Computed values

Compound & Space group & Case & Functional & Remark & Result \\
\hline
Ni₅Co₂Sn & I4/mmm, no. 139 & - & DFT (LDA) & - & density of states within about 0.2 eV of the Fermi level 1.070 states/eV per atom; spin polarisation near the Fermi level -52.62 %; largest spin moment on one atom 1.550 μB \\
ZrFeCo₄ & F4̄3m, no. 216 & - & GAM & - & density of states within about 0.2 eV of the Fermi level 1.095 states/eV per atom; spin polarisation near the Fermi level -65.49 %; largest spin moment on one atom 2.952 μB \\
VGe2 & I4/mmm & - & DFT-r2SCAN & - & density of states within about 0.2 eV of the Fermi level 0.409 states/eV per atom; mean Fermi velocity 5.158 10⁵ m/s \\
LaAgIn₅ & P4/mmm, no. 123 & - & DFT-HSE06 & - & density of states within about 0.2 eV of the Fermi level 0.344 states/eV per atom; shear modulus (Hill average) 22.45 GPa; Young's modulus (Hill average) 59.06 GPa; elastic constant C11 92.94 GPa; elastic constant C12 22.66 GPa; elastic constant C13 40.05 GPa \\
Pt₂Ni₃Al₅ & C2/m, no. 12 & (001) plane strained biaxially by -1.5% & MGGAC & - & density of states within about 0.2 eV of the Fermi level 0.362 states/eV per atom \\
RuO2 & P42/mnm & +1% biaxial strain in the (110) plane & AM05 & - & density of states within about 0.2 eV of the Fermi level 0.612 states/eV per atom; energy relative to the unstrained cell 4.114 meV/atom; mean in-plane stress, positive in tension 6.717 GPa \\
In₃AlSb₄ & P4/mmm, no. 123 & - & DFT-PBEsol & doubtful & density of states within about 0.2 eV of the Fermi level 0.537 states/eV per atom \\
Zr₂IrPd₃Si₄ & P4̄m2, no. 115 & - & SG4 & - & density of states within about 0.2 eV of the Fermi level 0.281 states/eV per atom \\
Hf₆NiPt & Pm3̄, no. 200 & - & DFT-r2SCAN & - & density of states within about 0.2 eV of the Fermi level 1.085 states/eV per atom \\
NiCo₃Al₄ & P4/mmm, no. 123 & - & DFT-PBEsol & - & density of states within about 0.2 eV of the Fermi level 0.565 states/eV per atom; shear modulus (Hill average) 90.19 GPa; Young's modulus (Hill average) 233.2 GPa; elastic constant C11 288.1 GPa; elastic constant C12 117.2 GPa; elastic constant C13 167.1 GPa \\
SnCdTeSe & P4/mmm, no. 123 & pressure: 3 GPa & DFT-PBEsol & - & density of states within about 0.2 eV of the Fermi level 0.180 states/eV per atom; mean Fermi velocity 7.870 10⁵ m/s \\
TiMoCN & P4/mmm & - & optB88-vdW & - & density of states within about 0.2 eV of the Fermi level 0.551 states/eV per atom; mean Fermi velocity 5.693 10⁵ m/s \\